Computed values

formula	symmetry	case	functional	remark	result
β-ZrF4(100) with one added ZrF4 unit	-	ligand transfer F* + Si(CH3)4 → CH3* + SiF(CH3)3, which hands CH3 to the added Zr atom (originally bonded to 6 F), 1.54 nm² cell	r2SCAN+rVV10	-	r(C-Zr) at the TS, bond formed 2.32 Å; r(Si-F) at the TS, bond formed 1.95 Å; interatomic Si-C distance in the activated complex (bond cleaved by the reaction) 2.46 Å; interatomic F-Zr distance in the activated complex (bond cleaved by the reaction) 2.03 Å; lower-bound estimate of the imaginary harmonic frequency at the transition state 208 cm⁻¹
Ge–Si oxidation reaction between ClO⁻ and the Ge(OH)3–SiH3 molecular cluster model of SiGe in aqueous solution	-	multistep oxidation in 1 M etchant with 3 extra explicit solvent waters	ωB97M-V/SMD//B3LYP-D4	this method missed its lab check; only the oxidant's O transfer was searched, and its Cl transfer may be much faster; ωB97M-V's barriers for Ge and SiGe are far above those from measured etch rates	Δ‡G at 25 °C (greatest increase from the reactants or any preceding local minimum) 32.3 kJ/mol; log10(k_Eyring/s⁻¹) per bond at 25 °C with 1 mol/L etchant 7.1; base-10 logarithm of the second-order rate constant per bond in L/(mol·s) from the Eyring equation at 25 °C and infinite dilution 7.1
O interstitial near where HfO2 meets the (0001) face of GaN	-	3.5 Angstrom into the amorphous HfO2 layer from interface 1, the Ga-face (0001) GaN/HfO2 interface, 0 state bonded to 3 Hf + 1 O, -2 state bonded to 4 Hf	HSE06	one site in one model	M_tot (spin) for charge state 0 0.00 Bohr magnetons; shortest bond distance from the O atom, to a neighboring O, charge state 0 1.437 Å; atomic charge of O in the intrinsic atomic orbital basis, charge state 0 -0.42 e
CH3OH* → CH3O* + H* on Ru(10-15) at a DMPD precoverage of 1.2 nm⁻²	-	1.69 nm² cell, dmpd: 2,4-dimethylpentadienyl	rev-vdW-DF2	this method missed its lab check on clean surfaces' barriers	activation energy (Ea) relative to the adsorbed reactant state 0.43 eV; Ea,rev (from separately adsorbed products) 1.19 eV
α-quartz SiO2(0001) with 9.7 F per nm²	-	etch step (*O)SiF3 + ClF3(g) → *OClF2 + SiF4(g) (ClF3 breaking the last Si-O back bond; once the site has reacted with 1 HF), 1.44 nm² cell	r2SCAN+rVV10	one edge is a state of the slab's back	E_HOMO − E_vac of the slab before reaction -9.24 eV; E_LUMO (slab, before reaction, vs. vacuum) -2.68 eV; highest occupied energy level of the slab relative to vacuum after the reaction step and removal of any gaseous product -9.04 eV; slab LUMO energy vs. vacuum after reaction, with any gas-phase product removed -5.58 eV
dissociation of adsorbed HCHO into adsorbed HCO and H on F-precovered Mo(110) (10.7 F atoms per nm²)	-	1.12 nm² surface supercell	harmonic transition-state theory on r2SCAN+rVV10//rev-vdW-DF2	the same calculation in rev-vdW-DF2 missed its lab check on clean surfaces' barriers; the layer has a lower arrangement that the search missed; the layer rearranges into a higher form than its reference, and a lower one may exist; any barrier to entering the layer is left out	decadic logarithm of the reactive sticking coefficient at 300 °C in the absence of blocking by the layer 0.0
F-exchanged Ge(100)-(2×1):Cl (one Cl per dimer atom) with 0.8 Cl per nm² converted to F	-	surface unit cell of 1.28 nm²	r2SCAN+rVV10	-	mean QTAIM (Bader) atomic charge in the starting surface, surface Ge subsequently bonded to 1 added F 0.52 e; mean QTAIM (Bader) atomic charge of surface Ge in the modified surface, 1 added F attached 0.72 e; mean Ge–Ge back-bond length before modification, for back bonds that stay intact, surface Ge bonded to 1 of the added F 2.473 Å; post-modification average Ge–Ge back-bond distance (unbroken bonds) at surface Ge sites with 1 added F 2.472 Å
gas-phase dissociative electron attachment e⁻ + Zr(NHMe)(NMe2)3 → Zr(NHMe)(NMe2)2 + NMe2⁻	-	-	ωB97M-V//ωB97X-D3(BJ)	not checked against measurements	thermodynamic threshold (T = 0 K) 3.29 eV
initially bare ZrN(100), after replacing 4.8 N per nm² by O	-	0.84 nm² cell	r2SCAN+rVV10	-	electronic work function 2.67 eV; modification-induced work function change, ΔΦ 0.38 eV
gas-phase dissociation Co(EtCp)F → Co(EtCp) + F	-	-	r2SCAN-D4//ωB97X-D3(BJ)	not checked against measurements	BDE at 0 K 5.49 eV
nickel monosilicide	Pnma, #62	free-standing (001) nanofilm (thickness 1.11 nm), 16 atomic planes, both sides ending in Si 0.59 Å above the adjacent Ni plane as cut, ordered N overlayer adsorbed on the upper side at 5.9 atoms nm⁻², current in the [010] direction at 300 K	r²SCAN	not checked against measurements	ballistic conductance normalised to width 8.79 G₀/nm; ballistic electrical conductance divided by cross-section area 0.611 ×10¹⁵ S/m²; specific ballistic conductance (G/A) divided by its bulk value 1.08; σ/σ_bulk (same constant τ) 0.783; G_bal/G_bal,clean along the same crystal direction 1.17
bixbyite indium oxide	Ia-3, #206	substitutional erbium on the indium site, In site with C2 symmetry, charge state +2, free-carrier scattering neglected, defect concentration 1 × 10²⁰ cm⁻³	r2SCAN + T-matrix and Boltzmann transport	this method missed its lab check on dopants that give free carriers; the defect's scattering is probably a little low	average inverse relaxation time for phonon-defect scattering at 0.5 THz 0.089 ns⁻¹; average inverse relaxation time for phonon-defect scattering at 1 THz 1.4 ns⁻¹; average inverse relaxation time for phonon-defect scattering at 1.5 THz 8.3 ns⁻¹; average inverse relaxation time for phonon-defect scattering at 2 THz 35 ns⁻¹; average inverse relaxation time for phonon-defect scattering at 3 THz 99 ns⁻¹; average inverse relaxation time for phonon-defect scattering at 4 THz 90 ns⁻¹
a single Rh adatom on Os(0001)	-	-	transition-state theory on RPBE with r2SCAN+rVV10's prefactor	the same calculation in r2SCAN+rVV10 missed its lab check on barriers	hopping rate per path in the easiest direction at 25 °C 100000 s⁻¹; hopping rate per path in the easiest direction at 100 °C 3.4e+06 s⁻¹; hopping rate per path in the easiest direction at 250 °C 1.8e+08 s⁻¹; hopping rate per path in the easiest direction at 400 °C 1.7e+09 s⁻¹
Au(111) at a terrace loading of 0.9 F/nm²	-	etch step *AuF + *F → AuF2(g) (the Au is an adatom, and takes F from the terrace), surface unit cell of 1.16 nm²	r2SCAN+rVV10	-	r(Au-F) at the TS, bond formed 2.41 Å; r‡(Au-F), shorter of two cleaved bonds 2.19 Å; r‡(Au-F), longer of two cleaved bonds 3.31 Å; lower-bound estimate of the imaginary harmonic frequency at the transition state 76 cm⁻¹
RhSi	Pnma	interstitial S, most stable site, S next to 1 Si and 3 Rh, host Si displaced off the lattice sites, S taken from H2S with release of H2	RPBE on rescaled r2SCAN geometries	not checked against measurements	solution energy without ZPE correction 3.95 eV; solution energy E_sol with r²SCAN ZPE 3.90 eV
hydroxyl-terminated monoclinic HfO2 (-111) (terminal OH: 2.3 nm⁻², bridging OH: 2.3 nm⁻², H2O: 2.3 nm⁻²)	-	C atom (bonded to 3 F and C; one of 2 alike) of intact adsorbed hexafluoroacetylacetone (enol), adsorbed at a surface density of 0.76 × 10¹⁴ per cm²	HSE06 ΔSCF on r2SCAN+rVV10 geometries	not checked against measurements; at best metastable, as a reacted form is lower; a bond of the surface opens	C 1s binding energy shift referenced to gas-phase 1,1,1,5,5,5-hexafluoro-2,4-pentanedione (C bonded to 3 F and C), mean over 2 such atoms -2.15 eV
aluminum nitride	-	substitutional palladium on the aluminum site, charge -3, atom: N with 3 Al at 1.79 to 1.80 Å and 1 Pd at 2.19 Å, 2.2 Å from the defect	PBEsol ΔSCF on r2SCAN geometries	such values missed their lab check	binding-energy shift of the N 1s photoemission peak from its position in the defect-free material -2.46 eV
fluorinated α-Al2O3(0001), with 10.2 F per nm²	-	reaction Al* + 3 F* + 2 CF3COOH(g) → Al vacancy + AlF(CF3COO)2(g) + 2 HF(g) at a top Al atom (originally bonded to 3 F and 3 O), in a rebuilt form of the surface, 1.37 nm² cell	HSE06-D3(BJ)//r2SCAN+rVV10	r2SCAN+rVV10 missed its lab check on which materials etch; the surface has many rebuilt forms, and lower ones may exist	energy of the overall reaction per atom removed 4.49 eV
anatase titanium dioxide	I4_1/amd, #141	substitutional bismuth on the titanium site, charge -1, atom: O with 2 Ti at 1.91 to 1.95 Å and 1 Bi at 2.30 Å, 2.3 Å from the defect	r2SCAN ΔSCF	such values missed their lab check	binding-energy shift of the O 1s photoemission peak from its position in the defect-free material -0.43 eV; initial-state O 1s binding-energy shift with respect to the pristine crystal -0.28 eV; final-state relaxation contribution to the O 1s BE shift from the perfect-lattice value -0.15 eV
cubic scandium oxide	-	substitutional magnesium on the scandium site adjacent to an oxygen monovacancy, charge +1, on the Sc site with 6 O at 2.08 to 2.16 Å, atom: Sc with 5 O at 1.97 to 2.10 Å, 2.3 Å from the defect	r²SCAN	-	ground-state Bader charge of Sc 2.03 e; Δq_Bader(Sc) relative to the pristine bulk -0.05 e
cubic Y2O3	Ia-3	Ca on Y's site next to interstitial H, charge -1, spin 1/2, on the Y site with 6 O at a mean 2.28 Å, about C1 symmetry, nucleus: Y with 6 O at 2.24 to 2.33 Å and 1 H at 2.32 Å, 2.32 Å from the atom with the most spin	DD-PBE0 on HSE06 geometries	this charge is never the stable one; the isotropic part lacks core polarization	⁸⁹Y Fermi contact coupling a_iso 9.75 MHz; ⁸⁹Y dipolar hyperfine coupling constant T (A∥ = A_iso + 2T) -0.36 MHz
H3O⁺-promoted hydrolysis in water of the Al-O bond in Al(OH)2(H2O)-OSi(OH)3, a cluster model of aluminum silicate	-	hydrolysis in 1 M etchant with 3 extra explicit solvent waters	LC-ωPBE-D3(BJ)/SMD//B3LYP-D4	this method missed its lab check; includes the metal's uptake of water; the metal may hold too few waters; forms with a further bridge, which can be much lower, were left out	reactant-complex free energy at 25 °C, referenced to the free reactants -18.3 kJ/mol; ΔG(separated reactants → product complex) at 25 °C 6.5 kJ/mol
amorphous InGaZnO4 with 6.9 OH/nm²	-	band of the bend of OH bonded to Ga and In (the lower in wavenumber of 2 such; one mode per cell) at the reacting site after the step O-H* + Si(OEt)4 → O-Si(OEt)3* + EtOH, 1.2 nm² supercell	PBEsol	not checked against measurements; one small patch, and a learned potential made the glass; the product may have lower forms; less sure, as it couples to atoms that were held	infrared band strength per cell for out-of-plane polarisation 16 km/mol
M-phase (P21/c) ZrO2 (-111) film with 6 layers of metal ions and vacuum on both sides	-	bare, doped with 1 N for O and 1 F for O per 44 Å² cell, dopants in the middle layers	one-shot HSE06 on r2SCAN+rVV10 orbitals and geometries	not checked against measurements	E_sol, N from HF and NH3, H2O given off 1.539 eV per N